Computed values

r²SCAN on r²SCAN+rVV10 geometries gives intact adsorbed EtCOOH on bare Ru(0001) (coverage 0.99 per nm²) a work function with the adsorbate of 4.07 eV.